Calculated properties

[DD-RSH-CAM] wurtzite AlN in P63mc, interstitial Li: Li–N nearest-neighbour bond length for charge +1 = 1.93 angstrom
[r2SCAN] α-Si3N4, Li_Si, at the 6c position, 4 × N at ⟨d⟩ = 1.74 Å (remark: this charge state isn't settled): Li–N nearest-neighbour bond length for charge +3 = 2.00 angstrom, Li dopant offset from the lattice site at q = +3 = 2.12 angstrom, Li–N nearest-neighbour bond length for charge +2 = 1.99 angstrom, Li dopant offset from the lattice site at q = +2 = 1.91 angstrom, Li–N nearest-neighbour bond length for charge 0 = 1.89 angstrom, Li dopant offset from the lattice site at q = 0 = 1.23 angstrom